Relaxed structures from a DFT study of Sn on Ga's site at the Ga core of the 30° Shockley partial in GaAs (F-43m)

They can include metastable forms and reference structures, such as a clean host or a free molecule. Learned potentials proposed many of the starting structures, and made any amorphous part.

The defect in the dipole's cell (As288Ga287Sn, charge +1), relaxed in r2SCAN:
576
Lattice="21.4436 -19.6645 0.9696 20.3312 19.6645 -0.8532 0 0 16.0337" pbc="T T T"
As 12.495 9.404 -0.358
Ga 28.72 10.227 -0.285
As 17.195 6.131 -0.183
As 24.148 6.123 -0.151
Ga 19.515 6.941 -0.151
Ga 26.451 6.94 -0.202
As 19.489 9.394 -0.163
As 26.424 9.389 -0.208
Ga 14.831 10.208 -0.232
Ga 21.804 10.207 -0.157
As 14.859 12.669 -0.202
As 21.91 2.851 -0.072
Ga 17.26 3.681 -0.118
Ga 24.211 3.672 -0.095
As 21.806 12.661 -0.122
Ga 17.19 13.484 -0.131
Ga 24.115 13.478 -0.15
As 24.138 15.932 -0.075
Ga 22.021 0.399 0.046
As 17.255 15.941 -0.044
Ga 19.587 16.777 -0.019
As 12.969 -0.457 0.142
Ga 15.214 0.413 0.053
Ga 26.854 -2.866 0.245
Ga 12.988 -2.918 0.288
As 29.293 -6.943 0.405
As 31.645 -3.597 0.41
Ga 10.73 -6.304 0.471
Ga 31.622 -6.083 0.501
As 10.758 -3.896 0.477
As 8.392 -7.006 0.597
Ga 6.101 -2.9 0.721
Ga 34.004 -2.814 0.863
As 6.142 -0.427 0.86
Ga 3.905 0.443 0.967
As 41.233 -0.425 1.101
Ga 38.948 0.414 1.168
As 4.222 2.885 1.205
As 34.161 -0.369 1.284
Ga 6.583 3.686 1.268
As 6.638 6.143 1.371
Ga 34.492 3.762 1.514
As 34.529 6.198 1.54
Ga 8.983 6.926 1.558
Ga 11.329 10.247 1.62
As 11.427 2.808 1.683
As 32.196 2.998 1.69
As 13.689 6.129 1.722
Ga 29.901 7.008 1.682
As 29.889 9.443 1.697
As 9.583 -0.622 1.764
Ga 13.743 3.673 1.798
As 27.618 6.14 1.793
Ga 16.017 6.942 1.806
As 16.002 9.399 1.786
As 22.96 9.389 1.843
Ga 18.327 10.211 1.839
Ga 25.268 10.203 1.805
As 25.263 12.654 1.836
As 18.431 2.856 1.91
As 25.374 2.856 1.913
Ga 20.742 3.671 1.92
Ga 27.666 3.687 1.863
As 20.678 6.123 1.862
Ga 22.988 6.937 1.854
As 18.342 12.667 1.875
Ga 20.661 13.486 1.894
As 30.045 -0.411 1.967
Ga 25.505 0.404 2.016
As 20.712 15.942 1.978
Ga 23.028 16.774 1.959
As 16.276 -0.416 2.114
As 23.21 -0.422 2.05
Ga 11.766 0.395 2.076
Ga 18.573 0.408 2.069
As 18.736 -16.787 2.212
Ga 21.049 -15.955 2.177
As 21.041 -3.686 2.191
Ga 16.409 -2.868 2.217
Ga 23.351 -2.872 2.194
As 21.11 -13.501 2.252
Ga 16.504 -12.663 2.314
Ga 23.43 -12.684 2.263
As 16.504 -10.215 2.336
As 23.451 -10.228 2.291
Ga 18.813 -9.403 2.292
Ga 25.775 -9.417 2.334
As 18.789 -6.952 2.275
As 25.766 -6.959 2.308
Ga 21.101 -6.139 2.259
As 14.116 -3.704 2.308
As 28.048 -3.683 2.289
Ga 30.365 -2.829 2.329
Ga 14.156 -6.156 2.353
Ga 28.091 -6.141 2.381
Ga 9.557 -3.01 2.408
Ga 32.17 0.657 2.383
As 30.45 -10.261 2.486
Ga 11.876 -9.436 2.469
As 11.862 -6.996 2.497
As 32.794 -6.94 2.54
Ga 7.233 -6.2 2.615
As 7.251 -3.756 2.67
Ga 7.496 0.414 2.747
Ga 35.136 -6.155 2.757
As 35.194 -3.695 2.844
Ga 37.55 -2.891 2.938
As 2.837 -0.425 2.977
Ga 0.556 0.422 3.038
As 37.793 -0.436 3.147
Ga 35.513 0.37 3.247
As 7.797 2.827 3.26
As 35.62 2.858 3.461
Ga 10.171 3.585 3.61
As 10.165 6.07 3.595
Ga 33.378 6.997 3.564
Ga 31.078 3.854 3.698
As 31.049 6.266 3.682
Ga 12.493 6.928 3.7
As 12.495 9.403 3.651
Ga 28.733 10.23 3.721
As 14.926 2.853 3.846
As 28.838 2.864 3.845
As 17.189 6.124 3.826
Ga 26.458 6.953 3.802
As 19.49 9.393 3.844
As 26.43 9.402 3.799
Ga 14.827 10.216 3.776
As 14.849 12.679 3.805
As 21.913 2.853 3.935
Ga 17.252 3.67 3.895
Ga 24.212 3.674 3.911
As 24.155 6.126 3.855
Ga 19.51 6.938 3.859
Ga 21.806 10.21 3.851
As 21.817 12.666 3.885
Ga 17.181 13.485 3.882
Ga 24.131 13.487 3.858
As 24.183 15.946 3.93
Ga 22.054 0.403 4.044
Ga 28.906 0.384 3.985
As 17.237 15.942 3.973
Ga 19.566 16.775 3.995
As 19.762 -0.419 4.065
As 26.623 -0.423 4.057
Ga 15.056 0.409 4.088
As 22.188 -16.782 4.174
Ga 17.583 -15.959 4.232
Ga 24.517 -15.952 4.185
As 17.577 -3.69 4.218
As 24.528 -3.694 4.222
Ga 19.877 -2.869 4.186
As 12.732 -0.436 4.199
As 17.642 -13.502 4.299
As 24.586 -13.497 4.27
Ga 19.954 -12.681 4.265
Ga 26.918 -12.686 4.334
As 19.967 -10.225 4.293
Ga 22.283 -9.411 4.291
As 15.328 -6.962 4.341
As 22.265 -6.957 4.272
Ga 17.632 -6.141 4.28
Ga 24.585 -6.147 4.297
Ga 12.94 -2.884 4.3
Ga 26.842 -2.868 4.256
As 13.05 -10.235 4.439
As 26.951 -10.225 4.353
Ga 15.351 -9.408 4.352
As 29.298 -6.936 4.411
As 31.659 -3.586 4.402
Ga 29.285 -9.411 4.462
Ga 10.67 -6.14 4.488
Ga 31.628 -6.072 4.503
As 10.637 -3.661 4.501
As 8.383 -6.989 4.605
Ga 6.171 -2.901 4.723
As 6.419 -0.438 4.818
Ga 34.04 -2.849 4.852
Ga 4.095 0.417 4.938
Ga 32.255 0.652 4.867
As 41.158 -0.425 5.128
Ga 38.874 0.417 5.199
As 4.251 2.873 5.203
As 34.378 -0.433 5.272
Ga 6.599 3.676 5.261
As 6.648 6.138 5.367
Ga 34.512 3.761 5.482
As 34.537 6.198 5.543
As 32.23 2.977 5.64
Ga 8.988 6.927 5.559
Ga 11.329 10.251 5.626
As 11.385 2.785 5.715
As 13.677 6.112 5.735
Ga 29.897 7.013 5.708
As 29.888 9.447 5.715
Ga 13.723 3.648 5.816
Ga 27.661 3.69 5.826
As 27.613 6.143 5.799
Ga 16.009 6.933 5.814
As 15.999 9.392 5.79
Ga 18.325 10.206 5.845
Ga 25.266 10.199 5.815
As 30.241 -0.353 5.948
As 18.436 2.856 5.916
As 25.37 2.857 5.92
Ga 20.745 3.672 5.927
As 20.679 6.123 5.869
Ga 22.99 6.936 5.858
As 22.959 9.388 5.851
As 25.256 12.648 5.851
As 18.345 12.662 5.878
Ga 20.664 13.485 5.897
Ga 18.59 0.408 6.041
Ga 25.473 0.404 6.043
As 20.72 15.941 5.974
Ga 23.036 16.781 5.951
As 16.3 -0.422 6.061
As 23.187 -0.424 6.075
As 18.721 -16.785 6.22
Ga 21.038 -15.953 6.187
As 21.038 -3.688 6.206
Ga 16.41 -2.873 6.21
Ga 23.347 -2.874 6.205
As 21.104 -13.498 6.261
Ga 16.508 -12.661 6.318
Ga 23.425 -12.676 6.272
As 16.505 -10.214 6.348
As 23.451 -10.221 6.299
Ga 18.814 -9.402 6.303
Ga 25.778 -9.409 6.344
As 18.788 -6.951 6.289
As 25.775 -6.95 6.316
Ga 14.161 -6.16 6.346
Ga 21.099 -6.14 6.271
As 14.119 -3.709 6.286
As 28.072 -3.663 6.29
Ga 30.394 -2.788 6.316
Ga 11.626 0.384 6.273
Ga 11.875 -9.44 6.442
As 11.865 -7 6.438
Ga 28.103 -6.126 6.385
As 30.452 -10.261 6.491
As 32.791 -6.936 6.546
Ga 7.226 -6.211 6.635
Ga 9.523 -3.008 6.626
As 7.225 -3.772 6.716
Ga 35.132 -6.155 6.775
As 35.181 -3.694 6.872
As 2.876 -0.417 6.914
Ga 7.352 0.435 6.948
Ga 37.533 -2.881 6.957
Ga 0.589 0.422 6.989
As 37.718 -0.421 7.2
As 9.517 -0.615 7.257
Ga 35.432 0.45 7.312
As 7.759 2.853 7.289
As 35.607 2.904 7.473
Ga 10.149 3.602 7.632
As 10.155 6.081 7.606
Ga 33.372 7.002 7.564
Ga 31.073 3.746 7.658
As 31.068 6.192 7.676
Ga 12.489 6.931 7.709
As 12.495 9.404 7.657
Ga 28.719 10.229 7.73
As 28.808 2.889 7.838
As 17.195 6.132 7.833
Ga 26.451 6.94 7.811
As 26.424 9.39 7.808
Ga 14.831 10.208 7.783
As 14.859 12.669 7.807
Ga 28.978 0.446 7.893
As 14.947 2.851 7.852
As 21.909 2.851 7.945
Ga 17.259 3.681 7.899
Ga 24.211 3.673 7.918
As 24.148 6.124 7.865
Ga 19.514 6.941 7.866
As 19.488 9.394 7.854
Ga 21.804 10.207 7.86
As 21.806 12.662 7.895
Ga 17.191 13.483 7.884
Ga 24.115 13.478 7.868
As 24.138 15.932 7.942
As 26.688 -0.412 8.03
As 17.257 15.94 7.968
Ga 19.588 16.777 7.997
As 19.719 -0.417 8.081
Ga 15.214 0.413 8.07
Ga 22.017 0.4 8.06
As 22.196 -16.783 8.172
Ga 17.588 -15.953 8.244
Ga 24.525 -15.954 8.183
As 17.56 -3.685 8.229
As 24.538 -3.686 8.227
Ga 19.864 -2.867 8.195
As 12.969 -0.457 8.159
As 17.642 -13.497 8.309
As 24.59 -13.5 8.269
Ga 19.954 -12.679 8.275
Ga 26.924 -12.696 8.335
As 19.971 -10.224 8.301
Ga 22.287 -9.408 8.3
As 22.272 -6.954 8.28
Ga 17.619 -6.138 8.29
Ga 24.592 -6.142 8.303
Ga 12.988 -2.917 8.305
Ga 26.855 -2.861 8.251
As 13.029 -10.216 8.447
As 26.952 -10.232 8.358
Ga 15.339 -9.408 8.36
As 15.313 -6.958 8.353
As 29.294 -6.94 8.419
As 31.64 -3.593 8.409
Ga 29.284 -9.416 8.468
Ga 10.729 -6.304 8.488
Ga 31.623 -6.079 8.512
As 10.758 -3.896 8.494
As 8.391 -7.004 8.613
Ga 6.101 -2.9 8.738
Ga 33.997 -2.837 8.869
As 6.141 -0.426 8.877
Ga 3.905 0.443 8.984
As 41.235 -0.424 9.114
Ga 38.952 0.416 9.169
As 4.222 2.885 9.221
As 34.201 -0.386 9.285
Ga 6.583 3.686 9.285
As 6.638 6.143 9.387
Ga 34.507 3.76 9.511
As 34.53 6.197 9.549
Ga 8.983 6.926 9.575
Ga 11.329 10.246 9.635
As 11.427 2.808 9.7
As 32.193 3.03 9.682
As 13.689 6.129 9.739
Ga 29.9 7.009 9.683
As 29.889 9.444 9.71
As 9.583 -0.622 9.782
Ga 13.743 3.673 9.815
As 27.618 6.139 9.807
Ga 16.017 6.943 9.823
As 16.002 9.399 9.801
Ga 25.268 10.203 9.822
As 18.431 2.856 9.927
As 25.376 2.857 9.927
Ga 20.742 3.672 9.937
Ga 27.669 3.686 9.86
As 20.678 6.123 9.879
Ga 22.988 6.938 9.87
As 22.96 9.39 9.86
Ga 18.326 10.211 9.855
As 18.341 12.668 9.892
As 25.262 12.654 9.853
Ga 20.661 13.486 9.911
As 30.023 -0.421 9.956
Ga 25.501 0.406 10.016
As 20.712 15.942 9.994
Ga 23.028 16.775 9.976
As 16.276 -0.416 10.131
As 23.208 -0.422 10.062
Ga 11.766 0.395 10.093
Ga 18.573 0.408 10.086
As 18.736 -16.786 10.223
Ga 21.05 -15.954 10.192
As 21.041 -3.686 10.208
Ga 16.409 -2.868 10.234
Ga 23.352 -2.872 10.209
Ga 32.162 0.658 10.162
As 21.11 -13.5 10.268
Ga 16.505 -12.663 10.327
Ga 23.431 -12.683 10.279
As 23.451 -10.227 10.307
Ga 18.814 -9.403 10.308
As 18.789 -6.952 10.291
As 25.768 -6.958 10.324
Ga 21.101 -6.139 10.275
As 14.116 -3.704 10.324
As 28.048 -3.682 10.301
Ga 30.37 -2.84 10.335
As 16.504 -10.216 10.351
Ga 25.776 -9.416 10.351
Ga 14.156 -6.156 10.369
Ga 28.093 -6.142 10.396
Ga 9.557 -3.01 10.426
As 30.45 -10.261 10.502
Ga 11.876 -9.437 10.483
As 11.862 -6.996 10.513
As 32.795 -6.94 10.552
Ga 7.233 -6.199 10.633
As 7.251 -3.756 10.688
Ga 35.14 -6.167 10.77
As 35.2 -3.706 10.849
Ga 7.495 0.414 10.764
Ga 37.556 -2.896 10.952
As 2.836 -0.425 10.993
Ga 0.554 0.422 11.053
As 37.813 -0.44 11.156
Ga 35.546 0.381 11.24
As 7.797 2.827 11.277
As 35.623 2.863 11.471
Ga 10.171 3.585 11.627
As 10.164 6.07 11.612
Ga 33.383 6.996 11.574
Ga 31.059 3.873 11.69
As 31.048 6.281 11.691
Ga 12.493 6.927 11.717
As 12.495 9.402 11.667
Ga 28.733 10.227 11.736
As 17.189 6.124 11.843
Ga 26.458 6.952 11.817
As 26.43 9.401 11.815
Ga 14.828 10.214 11.794
As 14.849 12.678 11.823
As 14.926 2.853 11.863
As 28.832 2.867 11.86
Ga 17.252 3.67 11.912
Ga 24.212 3.674 11.925
As 24.156 6.126 11.872
Ga 19.51 6.938 11.876
As 19.489 9.393 11.861
Ga 21.806 10.21 11.868
As 21.817 12.666 11.902
Ga 17.181 13.484 11.899
Ga 24.13 13.487 11.875
As 24.182 15.946 11.948
Ga 28.868 0.391 11.965
As 21.914 2.853 11.951
As 17.237 15.942 11.992
Ga 19.567 16.774 12.012
As 19.764 -0.418 12.081
As 26.602 -0.43 12.065
Ga 15.056 0.409 12.105
Ga 22.055 0.404 12.059
As 22.187 -16.782 12.19
Ga 17.594 -15.957 12.246
Ga 24.517 -15.952 12.202
As 17.577 -3.69 12.235
As 24.527 -3.695 12.238
Ga 19.878 -2.869 12.203
As 12.732 -0.436 12.216
As 17.643 -13.5 12.314
As 24.586 -13.497 12.286
Ga 19.956 -12.681 12.281
As 19.967 -10.225 12.309
Ga 22.284 -9.411 12.307
As 22.265 -6.957 12.289
Ga 17.632 -6.141 12.297
Ga 24.585 -6.149 12.313
Ga 12.94 -2.885 12.317
Ga 26.843 -2.875 12.269
Ga 26.918 -12.687 12.35
As 26.951 -10.225 12.369
Ga 15.352 -9.408 12.368
As 15.328 -6.962 12.358
As 29.297 -6.938 12.428
As 31.658 -3.592 12.42
As 13.051 -10.236 12.455
Ga 29.286 -9.414 12.478
Ga 10.671 -6.14 12.505
Ga 31.631 -6.085 12.52
As 10.637 -3.662 12.518
As 8.383 -6.991 12.622
Ga 6.17 -2.902 12.74
As 6.417 -0.438 12.835
Ga 34.049 -2.906 12.867
Sn 32.246 0.637 12.851
Ga 4.093 0.417 12.956
As 41.158 -0.425 13.146
Ga 38.875 0.42 13.221
As 4.251 2.873 13.22
As 34.513 -0.494 13.303
Ga 6.599 3.676 13.278
As 6.648 6.137 13.384
Ga 34.555 3.779 13.503
As 34.544 6.212 13.562
Ga 8.988 6.926 13.576
Ga 11.328 10.247 13.644
As 11.385 2.785 13.732
As 32.23 3.101 13.679
Ga 29.895 7.012 13.728
As 29.888 9.446 13.732
Ga 13.723 3.648 13.833
Ga 27.657 3.691 13.849
As 13.677 6.112 13.752
As 27.613 6.143 13.817
Ga 16.009 6.933 13.831
As 15.998 9.392 13.808
Ga 25.267 10.198 13.831
As 18.437 2.856 13.933
As 25.368 2.857 13.937
Ga 20.746 3.671 13.944
As 20.68 6.123 13.886
Ga 22.99 6.936 13.875
As 22.959 9.387 13.868
Ga 18.325 10.206 13.862
As 25.257 12.647 13.867
As 18.344 12.663 13.896
Ga 20.664 13.485 13.914
As 30.115 -0.413 13.983
As 20.719 15.942 13.992
Ga 23.035 16.781 13.969
As 16.301 -0.422 14.077
As 23.187 -0.424 14.092
Ga 18.591 0.408 14.058
Ga 25.472 0.406 14.065
As 18.721 -16.784 14.239
Ga 21.039 -15.953 14.205
As 21.039 -3.687 14.223
Ga 16.41 -2.873 14.227
Ga 23.348 -2.874 14.223
As 21.104 -13.499 14.279
Ga 16.517 -12.654 14.336
Ga 23.424 -12.677 14.289
As 23.45 -10.222 14.316
Ga 18.817 -9.4 14.32
As 25.771 -6.954 14.333
As 18.789 -6.95 14.305
Ga 21.1 -6.139 14.287
As 14.119 -3.709 14.302
As 28.061 -3.675 14.31
Ga 11.626 0.384 14.289
As 16.508 -10.209 14.365
Ga 25.776 -9.413 14.362
Ga 14.161 -6.16 14.363
Ga 28.099 -6.138 14.405
Ga 30.396 -2.85 14.357
As 30.451 -10.262 14.509
Ga 11.876 -9.441 14.459
As 11.865 -7.002 14.454
As 32.791 -6.94 14.567
Ga 9.523 -3.009 14.643
Ga 7.227 -6.212 14.651
As 7.225 -3.773 14.733
Ga 35.134 -6.166 14.798
As 35.182 -3.705 14.904
As 2.874 -0.417 14.931
Ga 37.533 -2.884 14.978
Ga 0.586 0.422 15.01
Ga 7.352 0.435 14.965
As 37.723 -0.421 15.225
As 9.517 -0.616 15.273
As 7.759 2.853 15.306
Ga 35.446 0.463 15.399
As 35.609 2.915 15.507
Ga 10.149 3.602 15.649
As 10.155 6.081 15.624
Ga 33.375 7.003 15.59
Ga 31.055 3.758 15.749
As 31.066 6.201 15.701
Ga 12.489 6.93 15.726
As 14.948 2.851 15.869
As 28.797 2.892 15.864
Ga 28.961 0.454 15.984
As 19.721 -0.417 16.099
As 26.679 -0.416 16.055
As 22.195 -16.783 16.19
Ga 24.525 -15.955 16.2
As 17.56 -3.685 16.246
As 24.536 -3.687 16.245
Ga 19.864 -2.867 16.213
Ga 17.595 -15.95 16.267
As 17.644 -13.495 16.329
As 24.589 -13.5 16.286
Ga 19.956 -12.678 16.293
As 19.971 -10.223 16.319
Ga 22.287 -9.409 16.318
As 22.271 -6.954 16.297
Ga 17.62 -6.138 16.308
Ga 24.59 -6.143 16.322
Ga 26.924 -12.698 16.352
As 26.951 -10.233 16.376
Ga 15.34 -9.407 16.379
As 15.313 -6.957 16.37
As 13.029 -10.215 16.464
Ga 29.284 -9.418 16.487
